Within transition-state theory on rev-vdW-DF2//r2SCAN+rVV10, the reaction MoO2Cl2 → MoO2Cl* + Cl* at a full inhibitor layer of ethanol (bound by EtOH → C2H5O* + ½ H2; 5.9 per nm²) on bare Mo(110) (1.54 nm² cell, gas at 10 Pa) (remark: not checked against measurements; from a constrained structure, not a true saddle; the adsorbed precursor is ionized, so this holds only at about one per cell; the inhibitors move aside, over an unknown barrier; the top may be a constrained point on the way into the layer; with estimated vibrations) is found to have a common logarithm of the net per-site reaction rate in s⁻¹ at 250 °C, competition from other reactions ignored of 3.4, a common logarithm of the net per-site reaction rate in s⁻¹ at 400 °C, competition from other reactions ignored of 2.5 and a common logarithm of the net per-site reaction rate in s⁻¹ at 550 °C, competition from other reactions ignored of 1.1.

Within rev-vdW-DF2, *CH2CH → *CH2C + *H over Co(0001) (remark: this method missed its lab check) is found to have an energy barrier for the surface reaction from the adsorbed initial state of 0.23 eV.

Ru substituting for Hf in monoclinic HfO2 (charge -1, spin 1/2, about C1 symmetry, nucleus: Hf with 7 O at 2.04 to 2.24 Å, 3.15 Å from the atom with the most spin) was studied in PBEsol on HSE06 geometries, where its N↑ − N↓ in the atom's Voronoi cell equals 0.002 electrons.

Within RPBE//r2SCAN+rVV10, the reaction F(g) → F(surface) on initially bare Si0.5Ge0.5(100), with buckled dimers (p(2×2)), after adsorbing 9.8 F per nm² (1.23 nm² cell) (remark: r2SCAN+rVV10 missed its lab check on metals; a rebuilt layer, which a real surface needn't reach; one random arrangement of the alloy) is found to have a ΔE_r averaged over coverage from 0 to this value of -5.02 eV.

Within DFT (r2SCAN), an O atom (bonded to 1 In, 2 Ga and 1 Zn; 3.26 Å from the defect) at an O vacancy holding one H (charge +1; as H on metal; the missing O was bonded to 1 In, 1 Ga and 1 Zn; nearest metals Ga at 2.0 Å, In at 2.3 Å, Zn at 2.5 Å, Ga at 2.8 Å and Ga at 3.2 Å) in amorphous form of InGaZnO4 (remark: not checked against measurements; a learned potential made the glass; without the cell's charged background, about 0.2 eV higher per unit of positive charge; with the core hole its sign may differ) is found to have an O 1s BE shift (initial state only) vs. mean O BE of the defect-free film of 0.57 eV and an initial-state contribution to the O 1s binding energy shift, referenced to the same atom with no defect present of 0.10 eV.

the gas-phase reaction CdMe2 + NH3 → CdMe(NH2) + CH4 was studied in CCSD(T)//PBE0-D3(BJ) (remark: not checked against measurements; a structure keeps a stray imaginary mode; the barrier from the reactants' complex may be much higher), where its one-step enthalpic barrier at 298 K, measured from the isolated reactants equals 127.6 kJ mol⁻¹.

A missing Ga atom neighboring Ge substituting for Ga in monoclinic Ga2O3 (charge 0, spin 1, on the Ga site with 4 O at a mean 1.84 Å and the Ga site with 4 O at a mean 1.84 Å, about C2h symmetry, nucleus: Ga with 6 O at 1.92 to 2.11 Å, 3.47 Å from the atom with the most spin, mean of 2 alike) was studied in hybrid DFT (HSE06) (remark: the isotropic part lacks core polarization), where its isotropic hyperfine parameter a(⁶⁹Ga) equals -0.98 MHz and its ⁶⁹Ga anisotropic hyperfine parameter b (A∥ = a + 2b) equals 0.21 MHz.

Within r2SCAN+rVV10, In cluster with 5 atoms on Al(111) (most stable three-dimensional or standing geometry) is found to have a minimum intra-cluster In-In bond length of 3.14 angstrom, a shortest interatomic distance to Al in the surface of 2.81 angstrom, a μ_spin(cluster), Hirshfeld of 0.0 Bohr magnetons and an E_adh, frozen free-cluster reference (positive = bound) of 6.02 eV.

Within HSE06-D3(BJ)//r2SCAN+rVV10, the reaction MoCl5 → MoCl4* + Cl* at a full inhibitor layer of trichloro(propyl)silane (bound by Si(nPr)Cl3 + H* → SiC3H7Cl2* + HCl; 2.7 per nm²), less one molecule per cell, on amorphous Al2O3 with 7.2 OH per nm² (1.11 nm² cell) (remark: not checked against measurements; one patch of a glass that a learned potential made; the slab has a lower form) is found to have an E_TS − E(separated reactants) of -0.30 eV, a barrier height measured from the adsorbed state of 1.24 eV, an inhibitor-induced shift in transition-state energy (inhibited minus uninhibited surface, each at its best site) of 1.66 eV and a ΔE, separated reactants → adsorbed products of -0.76 eV.

the reaction Co(tmeda)Cl2* → Co(tmeda)Cl* + Cl* on Co/Si-terminated CoSi(100) (tmeda: tetramethylethylenediamine) was studied in harmonic transition-state theory on optB88-vdW//rev-vdW-DF2 (remark: the same calculation in rev-vdW-DF2 missed its lab check on barriers), where its log10 of the forward rate coefficient in s⁻¹ at 200 °C equals 10.6, its log10 of the forward rate coefficient in s⁻¹ at 300 °C equals 11.2, its log10 of the forward rate coefficient in s⁻¹ at 400 °C equals 11.6, its log₁₀(k_−1/s⁻¹), reverse step, per site with θ = 1 for each reacting adsorbate, T = 300 °C equals 13.1 and its log10 of the reactive sticking coefficient at 300 °C equals 0.0.

Within DFT (r2SCAN), the Al adatom on Al-terminated D513 Cu2Al3(0001) (surface atoms repositioned to the most stable arrangement identified in the cell of the ideal termination) (remark: this method missed its lab check on pure metals' adatoms; this form of the face wouldn't be stable in equilibrium) is found to have a diffusion barrier E_m of 0.87 eV.

Within DFT (PBEsol), the band of the symmetric N-H stretch of weakly hydrogen-bonded NH2 bonded to Si (the lower in wavenumber of 2 such; 2 modes per cell) at the reacting site after the step N-H* + MoCl5 → N-MoCl4* + HCl on β-Si3N4(0001) (NH2: 6.0 nm⁻², NH: 6.0 nm⁻²) (in-plane cell area of 1.5 nm²) (remark: not checked against measurements; the product may have lower forms) is found to have an I_IR per cell (E ⊥ surface) of 58 km/mol.

wurtzite AlN with Zn on 6.25% of the cation sites and W on 2.08% of the cation sites (stress-free, one quasi-random Al44Zn3WN48 cell, single domain) was studied in DFT (PBEsol) (remark: not checked against measurements), where its e33 equals 1.63 C/m², its e31 equals -0.64 C/m², its e15 equals -0.32 C/m² and its effective piezoelectric stress coefficient e31,f of a clamped film equals -1.18 C/m².

COS adsorbate on a clean CoSi2(111) substrate ending in a Si/Co/Si trilayer (coverage 0.91 per nm², reacted: split into CO (on Co) and S (on Co and Si), 1 S-C bond opened) was studied in rev-vdW-DF2 (remark: not checked against measurements; other products may be lower), where its reactive adsorption energy relative to the gas-phase molecule (negative = exothermic) equals -2.33 eV.

gaseous LaC12H42N3Si6, the monomer of La2(C4H14NSi2)6 (C4H14NSi2 has SMILES C[SiH](C)[N-][SiH](C)C) (from the crystal with space group P-1, 2 formula units per primitive cell) was studied in rev-vdW-DF2, where its μ equals 0.02 D and its smallest harmonic vibrational wavenumber ν̃_min equals 16 cm^-1.

MoF6 adsorbed on a full inhibitor layer of pyridine (bound by pyridine → C5H4N* + ½ H2; 4.7 per nm²) on clean W(110) surface (A = 1.48 nm² per cell) was studied in transition-state theory on optB88-vdW//r2SCAN+rVV10 (remark: not checked against measurements; each molecule is taken to wait as the bound ion; the adsorbed precursor is ionized, so this holds only at about one per cell; with estimated vibrations), where its k_B T² d ln k_des/dT for molecular desorption at 400 °C equals 1.88 eV, its 250 °C rate constant for desorption as the intact molecule, as log10(k/s⁻¹) equals -2.8, its 400 °C rate constant for desorption as the intact molecule, as log10(k/s⁻¹) equals 1.2 and its 550 °C rate constant for desorption as the intact molecule, as log10(k/s⁻¹) equals 3.8.

Within PBE0-D3(BJ)//ωB97X-D3(BJ), the gas-phase dissociative ionization e⁻ + FeCpMe(CO) → FeMe(CO) + Cp⁺ + 2 e⁻ (remark: not checked against measurements) is found to have an E_th (thermochemical, 0 K) of 11.08 eV.

Within DFT (PBEsol), randomly placed Ni atoms on Si sites in NiSi2 in Fm-3m (2.9 per 100 lattice sites, or 4% of the Si sites) is found to have a r.m.s. atomic displacement √⟨u²⟩ relative to the lattice sites of 0.10 angstrom and a largest principal strain against the perfect crystal at equal volume (in any cell, uncertain by up to 2 points) of 0.5 %.

Within HSE06+rVV10 on r2SCAN+rVV10 geometries, one Cs atom on free-standing monolayer h-BN with a six-atom hole (one ring) whose 6 rim atoms each carry one H (as adsorbed, periodic sheet model with 72 atoms) is found to have a highest occupied level relative to vacuum on the atom side of -2.32 eV and a LUMO energy relative to the vacuum level on the atom's side of -1.74 eV.

O at an interstitial site neighboring a native C interstitial in 4H-SiC (4H polytype, charge +1, Cs symmetry, atom: the defect's O, with 1 C and 2 Si as neighbours) was studied in DFT (r2SCAN), where its maximum eigenvalue of the atom's 3×3 on-site Hessian block (all other atoms frozen) equals 54.5 eV/Å², its self-force constant along the middle principal axis with the rest of the lattice frozen equals 27.2 eV/Å² and its smallest eigenvalue of the on-site force-constant matrix with all other atoms held fixed equals 5.58 eV/Å².

Zn at the Σ7 (321)[-111] symmetric tilt grain boundary in fcc Cu (one solute atom per 0.96 nm²) was studied in DFT (PBEsol) (remark: only its sign in r2SCAN was checked against measurements), where its change in Griffith work of interfacial separation per solute atom (Rice-Wang, negative if embrittling), solute kept at the site where cleavage finds it equals -0.10 eV.

A C atom (in C7H5O2Ru; bonded to O and Ru, and to 3 Ru of the surface; one of 2 alike) of reacted RuCpEt(CO)2 (split into C7H5O2Ru (on Ru) and C2H5 (on Ru)) on Ru(0001), with a quarter layer of O in hcp hollows (2×2) (coverage 0.99 per nm²) was studied in r2SCAN ΔSCF on r2SCAN+rVV10 geometries (remark: not checked against measurements; other products may be lower), where its core-level C 1s binding-energy shift (relative to C bonded to O and Ru in gaseous RuCpEt(CO)2, after adding the adsorbate-free surface's work function) equals -1.92 eV, its initial-state part of the C 1s shift (relative to C bonded to O and Ru in gaseous RuCpEt(CO)2, after adding the adsorbate-free surface's work function) equals 1.17 eV and its final-state (screening) part of the C 1s shift (relative to C bonded to O and Ru in gaseous RuCpEt(CO)2, after adding the adsorbate-free surface's work function) equals -3.09 eV.

Within harmonic transition-state theory on r2SCAN+rVV10//rev-vdW-DF2, the reaction Ir(CH3NC(CH3)NCH2)* → Ir* + CH3NC(CH3)NCH2* on Ir(111) (remark: the same calculation in rev-vdW-DF2 missed its lab check on barriers) is found to have a log10 of the forward rate coefficient in s⁻¹ at 200 °C of 2.3, a log10 of the forward rate coefficient in s⁻¹ at 300 °C of 4.0, a log10 of the forward rate coefficient in s⁻¹ at 400 °C of 5.1 and a log₁₀(k_−1/s⁻¹), reverse step, per site with θ = 1 for each reacting adsorbate, T = 300 °C of 5.1.

the gas-phase reaction ZnClBr → ZnBr + Cl was studied in a collision-limit estimate on ωB97M-V//PBE0-D3(BJ) (remark: not checked against measurements), where its upper limit of log10 k∞ (k∞ in s⁻¹) at 200 °C equals -30.4, its upper limit of log10 k∞ (k∞ in s⁻¹) at 300 °C equals -22.2 and its upper limit of log10 k∞ (k∞ in s⁻¹) at 400 °C equals -16.4.